* clean Rh(111) surface, S atom (in CH3S; bonded to C, and to 3 Rh of the surface) of reacted MeSH (split into CH3S (on Rh) and H (on Rh)), θ = 1.01 nm⁻²: RPBE ΔSCF on r2SCAN+rVV10 geometries (remark: not checked against measurements; other products may be lower) core-level S 2p3/2 binding-energy shift (relative to S bonded to H and C in gaseous MeSH, after adding the adsorbate-free surface's work function) -1.49 eV
* hydroxylated (001) surface of monoclinic HfO2 with 7.6 bridging OH groups per nm², S atom (bonded to 2 H, and to Hf of the surface; donating 2 H bonds to O) of intact adsorbed H2S, θ = 0.95 nm⁻²: PBEsol ΔSCF on r2SCAN+rVV10 geometries (remark: not checked against measurements) S 2p3/2 CLS relative to S coordinated to 2 H in an isolated H2S molecule -1.48 eV
* clean InP(110) surface, S atom (bonded to 2 H, and to In of the surface) of intact adsorbed H2S, θ = 0.68 nm⁻²: HSE06 ΔSCF on r2SCAN+rVV10 geometries (remark: not checked against measurements) S 2p3/2 CLS relative to S coordinated to 2 H in an isolated H2S molecule -1.77 eV
* bare θ-TaN(0001), ending in Ta, S atom (bonded to 3 Ta of the surface) of reacted EtSH (split into C2H5 (on Ta), S (on Ta) and H (on Ta)), coverage 1.12 per nm²: RPBE ΔSCF on r2SCAN+rVV10 geometries (remark: not checked against measurements; the surface is metastable, as it has a lower form; other products may be lower) core-level S 2p3/2 binding-energy shift (relative to S bonded to H and C in gaseous EtSH, after adding the adsorbate-free surface's work function) -2.65 eV
* clean GaAs(110) surface, S atom (in F3S, which has no bond to the surface; bonded to 3 F) of reacted SF6 (split into F3S (with no bond to the surface) and 3 × F (on Ga)), θ = 0.74 nm⁻²: HSE06 ΔSCF on r2SCAN+rVV10 geometries (remark: not checked against measurements; other products may be lower; less sure, as electrons probably drifted into a level that the hole pulls down; a charge-transfer final state, so the main line may lie higher) S 2p3/2 CLS relative to S coordinated to 6 F in an isolated SF6 molecule -5.10 eV
* clean Pd(111) surface, S atom (bonded to H and C, and to 2 Pd of the surface) of intact adsorbed EtSH, θ = 0.95 nm⁻²: RPBE ΔSCF on r2SCAN+rVV10 geometries (remark: not checked against measurements) core-level S 2p3/2 binding-energy shift (relative to S bonded to H and C in gaseous EtSH, after adding the adsorbate-free surface's work function) -0.43 eV
* clean Pt(111) surface, S atom (bonded to H and C, and to Pt of the surface) of intact adsorbed EtSH, θ = 0.94 nm⁻²: RPBE ΔSCF on r2SCAN+rVV10 geometries (remark: not checked against measurements) core-level S 2p3/2 binding-energy shift (relative to S bonded to H and C in gaseous EtSH, after adding the adsorbate-free surface's work function) -0.14 eV